Crystal & Case & Method & Remark & Thermodynamic threshold energy at 0 K [eV] \\
\hline
I-loss channel forming CI$_2$⁻ in DEA to gaseous CI$_3$ & - & r²SCAN-D4//ωB97X-D3(BJ) & not checked against measurements & -0.40 \\
the gas-phase dissociative ionization e⁻ + TaMeCl → TaCl + CH3⁺ + 2 e⁻ & - & PBE0-D3(BJ)//ωB97X-D3(BJ) & not checked against measurements; includes a large, rough spin-orbit shift; a ground state's spin is unsure & 13.19 \\
the gas-phase ion-pair formation e⁻ + MnCl(CO) → Mn(CO)⁺ + Cl⁻ + e⁻ & - & PBE0-D3(BJ)//ωB97X-D3(BJ) & not checked against measurements & 7.56 \\
gas-phase ion-pair process e⁻ + Rh(OH)$_3$ → Rh(OH)$_2$⁺ + OH⁻ + e⁻ & - & B2GP-PLYP-D3(BJ)//ωB97X-D3(BJ) & not checked against measurements; a ground state's spin is unsure & 10.14 \\
gas-phase dissociative ionization e⁻ + 1,3-C4H6 → CH2CHCHCH⁺ (rearranged) + H + 2 e⁻ & parent molecule: 1,3-butadiene & r²SCAN-D4//ωB97X-D3(BJ) & - & 11.60 \\
gas-phase ion-pair formation e⁻ + Sn(tBu)(NMe2)2 → Sn(tBu)(NMe2)⁺ + NMe2⁻ + e⁻ & - & r²SCAN-D4//ωB97X-D3(BJ) & not checked against measurements & 7.52 \\
the gas-phase dissociative electron attachment e⁻ + Nb(OEt)4 → Nb(OEt)3⁻ + OEt & - & r²SCAN-D4//ωB97X-D3(BJ) & not checked against measurements; a structure keeps a stray imaginary mode & 3.75 \\
the gas-phase dissociative electron attachment e⁻ + CF3CO → CF2CO⁻ (rearranged) + F & parent molecule: trifluoroacetyl radical & B2GP-PLYP-D3(BJ)//ωB97X-D3(BJ) & not checked against measurements & 2.54 \\
gas-phase dissociative electron attachment e⁻ + ZrCl3(OSiMe3) → ZrCl3 + OSiMe3⁻ & - & r²SCAN-D4//ωB97X-D3(BJ) & not checked against measurements & 2.86 \\
the gas-phase dissociative electron attachment e⁻ + ZrF(NMe2)2 → Zr(NMe2)2⁻ + F & - & B2GP-PLYP-D3(BJ)//ωB97X-D3(BJ) & not checked against measurements; spin-contaminated & 6.66 \\
gas-phase dissociative ionization e⁻ + B(SiMe3)Cl2 → BCl2⁺ + SiMe3 + 2 e⁻ & - & ωB97M-V//ωB97X-D3(BJ) & not checked against measurements & 11.15 \\
the gas-phase dissociative ionization e⁻ + GeMe3(NH2) → GeMe3⁺ + NH2 + 2 e⁻ & - & PBE0-D3(BJ)//ωB97X-D3(BJ) & not checked against measurements & 9.93 \\
fragmentation of an isolated MoCl(CO) molecule into MoCl⁻ and CO upon electron attachment & - & PBE0-D3(BJ)//ωB97X-D3(BJ) & not checked against measurements; a ground state's spin is unsure & 0.44 \\
gas-phase dissociative electron attachment e⁻ + TiCl(OEt) → TiCl + OEt⁻ & - & r²SCAN-D4//ωB97X-D3(BJ) & not checked against measurements & 3.16 \\
reaction HfCl$_4$(C$_2$H$_4$)(g) + e⁻ → HfCl$_4$⁺(g) + C$_2$H$_4$(g) + 2e⁻ & - & ωB97M-V//ωB97X-D3(BJ) & not checked against measurements & 11.62 \\
dissociative electron ionisation of an isolated GeFBr$_3$ molecule giving neutral GeBr$_3$, F⁺ and 2 outgoing electrons & - & CCSD(T)//ωB97X-D3(BJ) & not checked against measurements & 22.38 \\
gas-phase dissociative ionization e⁻ + TaCl4(OtBu) → TaCl4⁺ + OtBu + 2 e⁻ & - & r²SCAN-D4//ωB97X-D3(BJ) & not checked against measurements & 11.25 \\
reaction TaCl(NH$_2$)(g) + e⁻ → TaCl⁺(g) + NH$_2$(g) + 2e⁻ & - & B2GP-PLYP-D3(BJ)//ωB97X-D3(BJ) & not checked against measurements; a ground state's spin is unsure & 12.09 \\
the gas-phase dissociative ionization e⁻ + PH2F → PH2⁺ + F + 2 e⁻ & - & PBE0-D3(BJ)//ωB97X-D3(BJ) & not checked against measurements & 14.58 \\
gas-phase DEA reaction AsH$_2$I + e⁻ → AsH$_2$ + I⁻ & - & ωB97M-V//ωB97X-D3(BJ) & not checked against measurements & -0.97 \\
F-loss channel forming YCl$_2$⁻ in DEA to gaseous YFCl$_2$ & - & B2GP-PLYP-D3(BJ)//ωB97X-D3(BJ) & not checked against measurements & 5.18 \\
gas-phase DEA reaction Re(O)H + e⁻ → ReH + O⁻ & - & CCSD(T)//ωB97X-D3(BJ) & not checked against measurements; some of this molecule's thresholds have a large triples correction; includes a large, rough spin-orbit shift; a ground state's spin is unsure & 4.95 \\
fragmentation of an isolated Ru(OAc)$_2$ molecule into Ru(OAc)⁻ and OAc upon electron attachment & - & ωB97M-V//ωB97X-D3(BJ) & not checked against measurements & 3.70 \\
dissociative electron ionisation of an isolated RuClBr$_2$ molecule giving neutral RuBr$_2$, Cl⁺ and 2 outgoing electrons & - & ωB97M-V//ωB97X-D3(BJ) & not checked against measurements & 15.37 \\
e + CoF$_2$(OH) → F + CoF(OH)+ + 2e (dissociative ionization, gas phase) & - & CCSD(T)//ωB97X-D3(BJ) & not checked against measurements & 13.38 \\
gas-phase dissociative ionization e⁻ + ZnCl2(NHMe2) → ZnCl(NHMe2) + Cl⁺ + 2 e⁻ & - & PBE0-D3(BJ)//ωB97X-D3(BJ) & not checked against measurements & 17.59 \\
dissociative (e,2e) ionization of gas-phase SnH$_2$(NH$_2$)$_2$ to NH$_2$⁺ and neutral SnH$_2$(NH$_2$) & - & B2GP-PLYP-D3(BJ)//ωB97X-D3(BJ) & not checked against measurements & 14.19 \\
the gas-phase dissociative electron attachment e⁻ + InCpMe2 → InMe2 + Cp⁻ & - & ωB97M-V//ωB97X-D3(BJ) & not checked against measurements & 0.80 \\
the gas-phase dissociative ionization e⁻ + SiF2(NEt2) → SiF2⁺ + NEt2 + 2 e⁻ & - & PBE0-D3(BJ)//ωB97X-D3(BJ) & not checked against measurements & 12.69 \\
the gas-phase dissociative electron attachment e⁻ + Si(NH2)(NMe2) → Si(NH2) + NMe2⁻ & - & CCSD(T)//ωB97X-D3(BJ) & not checked against measurements & 3.28 \\
electron-impact ion-pair formation from gas-phase WOF$_2$ giving WF$_2$⁺ and O⁻ & - & PBE0-D3(BJ)//ωB97X-D3(BJ) & not checked against measurements & 14.39 \\
gas-phase dissociative ionization e⁻ + GaH3(NMe3) → GaH3⁺ (as loosely held pieces) + NMe3 + 2 e⁻ & - & B2GP-PLYP-D3(BJ)//ωB97X-D3(BJ) & not checked against measurements & 11.27 \\